First-principles data

1. α-quartz SiO2 (space group P3221), C on O's site next to interstitial Cu, net spin 1 μB at charge +2 and 2 μB at charge +1: DFT-HSE06 (remark: may be a broken-symmetry spin state; the spin is unsure) ΔQ (+2/+1) 6.83 amu^½ Å, maximum atomic displacement between charge states +2 and +1 0.75 Å
2. 4H-SiC (space group P63mc), Al on Si's site next to a vacancy of Si, on the hexagonal site of Si and the quasi-cubic site of Si, net spin 1 μB at charge 0 and 2 μB at charge -1, in a metastable form at charge 0: DD-r²SCAN (remark: the same atoms are lower as another defect; may be a broken-symmetry spin state; the spin is unsure; the pair isn't bound at some charges) ΔQ (0/-1) 0.91 amu^½ Å, maximum atomic displacement between charge states 0 and -1 0.19 Å
3. monoclinic O2Zr (space group P21/c), Sr at the Zr position, net spin 0 μB at charge 0 and 1 μB at charge -1, in a metastable form at charge 0: DFT-HSE06 (remark: one charge is never the lowest (negative U)) ΔQ (0/-1) 4.01 amu^½ Å, maximum atomic displacement between charge states 0 and -1 0.52 Å
4. wurtzite GaN (space group P63mc), Ca on Ga's site next to P on N's site, net spin 0 μB at charge +1 and 1 μB at charge 0, in a metastable form at charge +1: DFT-r2SCAN (remark: it has rearranged away from the named sites) ΔQ (+1/0) 13.06 amu^½ Å, maximum atomic displacement between charge states +1 and 0 1.04 Å
5. diamond cubic Si (space group Fd-3m), Ga at a substitutional site neighboring interstitial Ni, net spin 1 μB at charge 0 and 0 μB at charge -1: DFT-HSE06 ΔQ (0/-1) 2.04 amu^½ Å, maximum atomic displacement between charge states 0 and -1 0.24 Å